Calculated properties

compound  case  theory  remark  result
substitutional W at the Al site of the Σ5 (310)[001] symmetric tilt grain boundary in CsCl-type NiAl  one impurity atom per 0.78 nm²  RPBE  not checked against measurements  E_seg at the most stable segregation site, relative to a substitutional site in bulk NiAl (negative if bound) -0.30 eV
S substituting for Ni at the NiAl(110)/Ta-terminated WC-type TaN(0001) coincidence interface  solute at the most open of the Ni sites, 1.51 nm² of interface per solute, matching 13:20 surface unit cells, rotated 16.1°, TaN at 1.5% and -0.6% strain  r²SCAN  not checked against measurements; an idealized interface, with no sites tried inside the TaN  solute segregation energy, referenced to a substitutional site in bulk NiAl (negative values favour segregation) -1.71 eV
Cl substituting for Al at the coincidence interface of NiAl(110) with bcc Ta(110)  one solute atom per 0.70 nm², matched at 2:3 surface cells, rotated by 0°, Ta strained by 0.1% and 0.1%  RPBE  not checked against measurements; an idealized interface, with no sites tried inside the Ta  E_seg at the most stable segregation site, relative to a substitutional site in bulk NiAl (negative if bound) -1.57 eV
S substituting for Al at the coincidence interface of NiAl(110) with Ru(0001)  substituting for Al 0.6 Å from the interface plane, one solute atom per 0.93 nm², matched at 8:15 surface cells, rotated by 30°, Ru strained by -0.2% and -2.2%  r²SCAN  not checked against measurements; an idealized interface, with no sites tried inside the Ru  solute segregation energy, referenced to a substitutional site in bulk NiAl (negative values favour segregation) -0.86 eV
NiAl(110)/O-terminated α-quartz SiO2(0001) coincidence interface with Si substituted on Al sites  A = 1.74 nm² per solute, coincidence lattice of 15:8 surface meshes, azimuthal rotation 30°, SiO2 strained by 2.9% and 0.8%  GGA-PBEsol  not checked against measurements; an idealized interface, with no sites tried inside the SiO2; the partner has distorted  E_seg at the most stable segregation site, relative to a substitutional site in bulk NiAl (negative if bound) -0.40 eV
Ni substituting for Al at the NiAl(110)/Si-terminated 3C-SiC(111) coincidence interface  SiC strained 1.4% and -0.6% to fit a 10:14 surface-cell match at 10.9°, antisite density one per 1.16 nm²  GGA-PBEsol  not checked against measurements; an idealized interface, with no sites tried inside the SiC  E_seg at the most stable segregation site, relative to a substitutional site in bulk NiAl (negative if bound) -0.36 eV